Calculated properties

Task: estimate the r²SCAN+rVV10 with HSE06 band edges result for cubic BN (111)B/rhombohedral CaCO₃ (0001).
Answer: valence offset (film less substrate) 1.32 eV and conduction offset (film less substrate) -0.02 eV

Task: estimate the r²SCAN+rVV10 with HSE06 band edges result for Fm-3m BaS(100) on P4/nmm Bi2OS2(001).
Answer: valence offset (film less substrate) 0.02 eV and conduction offset (film less substrate) 2.42 eV

Q: What does r²SCAN+rVV10 with HSE06 band edges give for cubic BP (111)B/wurtz-stannite AgCd₂GaS₄ (110)?
A: The valence offset (film less substrate) is 0.67 eV and the conduction offset (film less substrate) is 0.39 eV.

Task: estimate the r²SCAN+rVV10 with HSE06 band edges result for monoclinic PbTi₃O₇ (001)/orthorhombic AgCuS (001).
Answer: valence offset (film less substrate) -1.41 eV and conduction offset (film less substrate) 0.72 eV